Computed values

Crystal  Space group  Method  Result
Ta3SCl7  Cm, #8  r2SCAN+rVV10  electron mass (at 4° from c) 3.2 m_e; electron mass (along b) 4.0 m_e; electron mass (at 4° from the normal to the bc plane) 4.4 m_e
Li2HgGeSe4  I-42m, #121  r2SCAN+rVV10  electron mass (in the ab plane) 0.16 m_e; electron mass (along c) 0.23 m_e